DFT results

## In-site vacancy near the interface of HfO2 atop In-terminated InAs(001), cation-terminated InAs(001)/HfO2, lower face, interface 2, 0.2 Å inside the InAs, 2 As + 3 O site coordination
HSE06 hybrid DFT results
remark: one site in one model; the defect moves or rebonds away from this site; this method missed its lab check
isotropic As-75 hyperfine coupling constant of the atom with the largest spin density, charge state -2: 994.6 MHz